Crystal  Symmetry  Functional  Bulk modulus [GPa]
SrLaPrCo₂ThO₈  P4mm  r2SCAN+U  142
YRu₂  P6₃/mmc  r2SCAN meta-GGA  177
Ca₄PtGe₃  Imm2  r2SCAN meta-GGA  53
CsIr₂B₂  P4/mmm  r2SCAN+rVV10  82
Ba₇CuFe₈As₁₆O₄₄  Amm2  r2SCAN+U  65
Y₈ThC₂N₄F₆  C2/m  r2SCAN meta-GGA  131
Rb₄MgF₆  R3̄c  r2SCAN+rVV10  35
Na₅Cu₅O₆F₂  P2₁/m  r2SCAN meta-GGA  60
Y₄Ga₂O₉  P2₁/c  r2SCAN meta-GGA  135
InSeS  P2₁/c  r2SCAN+rVV10  36
Co16MoO6(TeO4)(TeO6)3(TeO3)3  P1  r2SCAN+U+rVV10  64
LaSmGaAlO₆  Pc  r2SCAN meta-GGA  191
CuOsO₄  P2/c  r2SCAN meta-GGA  145
TaWTcC2N  P3m1  r2SCAN meta-GGA  371
KLaSe2  R-3m  r2SCAN+rVV10  37
Dy₂Ru₂GaSi₃  P2₁/m  r2SCAN meta-GGA  129
Hf₂TiNb₄C₅  P1̄  r2SCAN meta-GGA  212
Hf2ZrTa2FeOs6Ir3Al5  P1  r2SCAN meta-GGA  251
NaSr₃CdAsS₃  R3m  r2SCAN meta-GGA  47
CsLuO₂  R3̄m  r2SCAN+rVV10  97
ScPd₅Sn  P4/mmm  r2SCAN meta-GGA  146
platinum monogermanide (PtGe)  P6₃/mmc  r2SCAN meta-GGA  167
Ga₃AlO₆  R3  r2SCAN meta-GGA  240
Ni27MnO28  C2/m  r2SCAN+U  210